Calculated properties

We ran DFT (r2SCAN) on Rb3Sc(AsO4)2 in P-3m1 and found that its nearest neighbours (As–O) is 1.65 Å, its nearest neighbours (Sc–O) is 2.10 Å and its nearest neighbours (Rb–O) is 2.70 Å.
When La2Ag3AuGa4 in P-4m2 is calculated with DFT (r2SCAN), the energy of formation is -0.50 eV per atom.
When tetragonal Ge1 P1 Ru2 Sr1 in I4mm, tetragonal is calculated with DFT (r2SCAN), the bulk modulus is 86 GPa.
We ran r2SCAN+rVV10 shifted to the HSE06 gap on monoclinic Ce1 Rb1 S4 Si1 in P21, monoclinic and found that its refractive index at 589 nm (nearly perpendicular to the ab plane) is 1.98, its refractive index at 589 nm (along b) is 2.02 and its refractive index at 589 nm (at 5° from a) is 2.06.
When AuGeSb2 in I-42d is calculated with r2SCAN+rVV10, the resistivity times mean free path along worst axis is 24.6 ×10⁻¹⁶ Ω m².
We ran r2SCAN+rVV10 on GaPaI6 in C2/m and found that its mean Bader charge (Ga) is 0.60 e, its mean Bader charge (Pa) is 2.12 e and its mean Bader charge (I) is -0.45 e.
We ran DFT (r2SCAN) on Mg2HgF6 in P-31m and found that its r2SCAN gap without the coupling is 3.60 eV.
We ran r2SCAN+U+rVV10 on cubic Cl6 K4 Mn1 in Im-3m, cubic and found that its largest spin moment within a sphere is 4.50 μB.
When tetragonal As1 Ba1 N1 Sr2 in P4/mmm, tetragonal is calculated with r2SCAN+rVV10, the nearest neighbours (Sr–N) is 2.55 Å, the nearest neighbours (Ba–N) is 2.67 Å and the nearest neighbours (Ba–As) is 3.61 Å.
We ran DFT (r2SCAN) on tetragonal Cl4 Cu2 Li1 Na1 in I-42m, tetragonal and found that its nearest neighbours (Cu–Cl) is 2.34 Å, its nearest neighbours (Li–Cl) is 2.35 Å and its nearest neighbours (Na–Cl) is 2.63 Å.
We ran DFT (r2SCAN) on hexagonal Ba1 In6 Sr2 in P6/mmm, hexagonal and found that its colour CIELAB (L*) is 71, its colour CIELAB (a*) is 9, its colour CIELAB (b*) is -6 and its colour CIELAB (C*) is 11.
We ran DFT (r2SCAN) on W2FeB2 in P4/mbm and found that its elastic constant (C11) is 506 GPa, its elastic constant (C12) is 208 GPa, its elastic constant (C13) is 220 GPa, its elastic constant (C33) is 558 GPa, its elastic constant (C44) is 258 GPa and its elastic constant (C66) is 194 GPa.
We ran DFT (r2SCAN) on tetragonal Au3 Ca2 Cu1 Ga4 in P-4m2, tetragonal and found that its nearest neighbours (Au–Ga) is 2.52 Å, its nearest neighbours (Cu–Ga) is 2.52 Å and its nearest neighbours (Ca–Au) is 3.26 Å.
When rhombohedral Fe3 Ni2 O24 P6 Sb1 in R3, rhombohedral is calculated with r2SCAN+U, the other spins edge below the valence band top is 0.03 eV and the other spins edge above the conduction band bottom is 0.12 eV.
When tetragonal As2 La1 Pt2 in I4/mmm, tetragonal is calculated with DFT (r2SCAN), the volume is 20.2 Å³ per atom.
When tetragonal Ge2 Pt7 Sb1 in I4/mmm, tetragonal is calculated with DFT (r2SCAN), the states at Fermi level with spin-orbit coupling is 0.26 per eV per atom.